Computed values

Calculations on 3C-SiC [F-43m] with LDA yield an energy relative to the P63mc structure of 1.27 meV/atom.
With r²SCAN, we obtain for BaO [No. 194] an energy relative to the P63mc structure of -56.17 meV/atom.
With r²SCAN+D4, we obtain for SrCaNCl [No. 160] an energy relative to the P63mc structure of -5.09 meV/atom.
With HSE, we obtain for ZrCuSn [No. 187] (remark: doubtful: it includes the strain energy of another functional's geometry) an energy relative to the P63mc structure of 49.94 meV/atom.
Calculations on TiTaAlC [No. 187] with PET-OMAD-S (machine-learned potential) yield an energy relative to the P63mc structure of 3.25 meV/atom.
Calculations on CaAuAs [No. 109] with HSE (remark: doubtful: it includes the strain energy of another functional's geometry) yield an energy relative to the P63mc structure of 81.97 meV/atom.
With TPSS, we obtain for CdZnS2 [No. 156] (remark: doubtful: it includes the strain energy of another functional's geometry) an energy relative to the P63mc structure of -0.32 meV/atom.